Calculated properties

Al₂PAs [#160], point defect V_{Al}[0] (next to 1 As and 3 P), vs. pure elements, 28 atoms/cell / r²SCAN (remark: doubtful: it includes the strain energy of another functional's geometry) / formation enthalpy 5.42 eV
covellite copper monosulfide [#194], point defect V_{S}[0] (4-fold site), sulfur-rich, 36 atoms/cell / LDA (remark: doubtful: it includes the strain energy of another functional's geometry) / formation enthalpy 3.04 eV
Al₅P₄As [#8], point defect P_{Al}[0] (next to 2 As and 2 P), vs. pure elements, 30 atoms/cell / r²SCAN / formation enthalpy 3.33 eV
ZnSe (zinc(II) selenide) [#119], point defect V_{Se}[0], -1% biaxial (001) strain, 32-atom supercell, Se-rich conditions / SevenNet-0 (machine-learned potential) / formation enthalpy 3.56 eV
tetragonal WSi2 [I4/mmm], neutral W vacancy, under -0.5% of biaxial strain in the (001) plane, 27-atom cell, W-rich / LDA (remark: doubtful: it includes the strain energy of another functional's geometry) / formation enthalpy 3.39 eV
GeTiO4 [Cmmm], neutral O vacancy (next to 1 Ge and 2 Ti), 24-atom cell, from the pure elements / GGA-PBEsol / formation enthalpy 4.48 eV
Na4LiF5 [R-3m], neutral Li-on-Na antisite (site 2 of 2), 30-atom cell, from the pure elements / PBE+D3(BJ) (remark: doubtful: it includes the strain energy of another functional's geometry) / formation enthalpy -0.24 eV
β′-molybdenum(VI) oxide [#14], point defect V_{Mo}[0] (site 1 of 2), molybdenum-rich, 32 atoms/cell / r²SCAN (remark: doubtful: it includes the strain energy of another functional's geometry) / formation enthalpy 11.52 eV
W2SSe3 [P-1], neutral Se-on-S antisite, 24-atom cell, from the pure elements / PET-OMat-S+D3(BJ) (machine-learned potential) / formation enthalpy 0.61 eV
magnesium cadmium zinc telluride MgCdZn₂Te₄ [#115], point defect V_{Mg}[0], vs. pure elements, 32 atoms/cell / r²SCAN (remark: doubtful: it includes the strain energy of another functional's geometry) / formation enthalpy 4.05 eV
alpha-magnesium antimonide, point defect V_{Sb}[0], -1.5% biaxial (0001) strain, 45-atom supercell, Mg-rich conditions / PET-OMat-S (machine-learned potential) / formation enthalpy 0.77 eV
SiGe [#1], point defect V_{Si}[0] (site 3 of 6), silicon-rich, 24 atoms/cell / SevenNet-0 (machine-learned potential) (remark: doubtful: the cell, or its vacuum, may be too small for this result) / formation enthalpy 2.34 eV